Simulation summary

clean monoclinic HfO2(-111) surface, Hf atom (bonded to 4 I, and to 2 O of the surface) of intact adsorbed HfI4, θ = 0.76 nm⁻²
functional: r2SCAN on r2SCAN+rVV10 geometries
Bader effective charge of hafnium in the ground state: 2.26 e
q_Bader(Hf) with the core hole (hole charge included): 2.12 e
ΔN_Bader of the adsorbate (core-hole state minus ground state, overestimates charge transfer): 0.38